{"compound": "Ni4CuIn", "space_group": "F-43m", "system": "neutral N interstitial, 24-atom cell", "method": "r2SCAN", "remark": "not the ground state; doubtful", "largest atomic shift in the host crystal [Å]": 0.750}
{"compound": "La2H2Cl3I", "space_group": "P3m1, #156", "system": "neutral interstitial chlorine (Cl_{i}), 32-atom simulation cell", "method": "r2SCAN+D3(BJ)", "largest atomic shift in the host crystal [Å]": 0.403}
{"compound": "berndtite (SnS2)", "space_group": "P-3m1, #164", "system": "neutral hydrogen at an interstitial site (H_{i}), 27-atom simulation cell", "method": "r2SCAN+D3(BJ)", "largest atomic shift in the host crystal [Å]": 0.193}
{"compound": "CaInAlS4", "space_group": "Cmcm, #63", "system": "neutral hydrogen at an interstitial site (H_{i}), 28-atom simulation cell", "method": "r2SCAN", "largest atomic shift in the host crystal [Å]": 0.746}
{"compound": "Hf6PdIn2", "space_group": "P-62m, #189", "system": "neutral hydrogen at an interstitial site (H_{i}), 27-atom simulation cell", "method": "r2SCAN", "largest atomic shift in the host crystal [Å]": 0.043}
{"compound": "Ta3TiVC5", "space_group": "R3m", "system": "neutral C vacancy (site 4 of 5), 40-atom cell", "method": "r2SCAN", "remark": "doubtful: the cells may differ in a second way, such as a distortion that only some of them made, so their differences needn't come from the stated change", "largest atomic shift in the host crystal [Å]": 0.098}
{"compound": "MgCd5S6", "space_group": "R3, #146", "system": "neutral interstitial cadmium (Cd_{i}), 24-atom simulation cell", "method": "r2SCAN", "largest atomic shift in the host crystal [Å]": 1.728}
{"compound": "KTaO3", "space_group": "Pm-3m, #221", "system": "neutral hydrogen at an interstitial site (H_{i}), 40-atom simulation cell", "method": "r2SCAN", "largest atomic shift in the host crystal [Å]": 0.157}
{"compound": "YPt9Ga2", "space_group": "P4/mmm", "system": "neutral H interstitial, 24-atom cell", "method": "r2SCAN", "largest atomic shift in the host crystal [Å]": 0.207}
{"compound": "Cd5Hg3S4Se4", "space_group": "R3m, #160", "system": "neutral interstitial mercury (Hg_{i}), 48-atom simulation cell", "method": "PBEsol", "largest atomic shift in the host crystal [Å]": 0.608}
{"compound": "rock-salt LaS", "system": "neutral hydrogen at an interstitial site (H_{i}), 32-atom simulation cell", "method": "r2SCAN", "largest atomic shift in the host crystal [Å]": 0.164}
{"compound": "ScAl2N3", "space_group": "Cm, #8", "system": "neutral fluorine at an interstitial site (F_{i}), 36-atom simulation cell", "method": "r2SCAN", "largest atomic shift in the host crystal [Å]": 0.173}
{"compound": "In5AlAs4Sb2", "space_group": "P3m1", "system": "neutral F interstitial, 36-atom cell", "method": "r2SCAN", "largest atomic shift in the host crystal [Å]": 0.288}
{"compound": "ZrSb", "space_group": "Cmcm, #63", "system": "neutral hydrogen at an interstitial site (H_{i}), 36-atom simulation cell", "method": "r2SCAN", "largest atomic shift in the host crystal [Å]": 0.047}
{"compound": "Rb2ThCl2I4", "space_group": "C2/m, #12", "system": "neutral rubidium monovacancy (VRb), 36-atom simulation cell", "method": "r2SCAN", "largest atomic shift in the host crystal [Å]": 0.246}
{"compound": "In4NP2As", "space_group": "Pm, #6", "system": "neutral indium monovacancy (VIn) (site 1 of 4), 32-atom simulation cell", "method": "r2SCAN", "largest atomic shift in the host crystal [Å]": 0.683}
{"compound": "La6CO5", "space_group": "C2/m", "system": "neutral O interstitial, 36-atom cell", "method": "r2SCAN", "largest atomic shift in the host crystal [Å]": 0.361}
{"compound": "Y4Au3Zn", "space_group": "Pmm2, #25", "system": "neutral interstitial zinc (Zn_{i}), 32-atom simulation cell", "method": "r2SCAN", "remark": "doubtful: the result may have an error that comes from the set-up or the analysis", "largest atomic shift in the host crystal [Å]": 2.230}
{"compound": "Y3PdIn2Al3", "space_group": "P31m, #157", "system": "neutral boron at an interstitial site (B_{i}), 27-atom simulation cell", "method": "r2SCAN", "largest atomic shift in the host crystal [Å]": 0.208}
{"compound": "Sc3Pt2Sn3", "space_group": "P31m, #157", "system": "neutral interstitial scandium (Sc_{i}), 24-atom simulation cell", "method": "r2SCAN", "largest atomic shift in the host crystal [Å]": 0.291}
{"compound": "HfTi4S10", "space_group": "P-3m1", "system": "neutral Ti interstitial, 60-atom cell", "method": "r2SCAN+D3(BJ)", "largest atomic shift in the host crystal [Å]": 0.085}
{"compound": "SnGe9", "space_group": "Imm2, #44", "system": "neutral oxygen at an interstitial site (O_{i}), 30-atom simulation cell", "method": "r2SCAN", "largest atomic shift in the host crystal [Å]": 0.437}
{"compound": "Sc2Te3", "space_group": "Immm, #71", "system": "neutral fluorine at an interstitial site (F_{i}), 45-atom simulation cell", "method": "PBEsol", "largest atomic shift in the host crystal [Å]": 0.931}
{"compound": "PtZn7", "space_group": "Fm-3m, #225", "system": "neutral carbon at an interstitial site (C_{i}), 32-atom simulation cell", "method": "r2SCAN", "largest atomic shift in the host crystal [Å]": 0.115}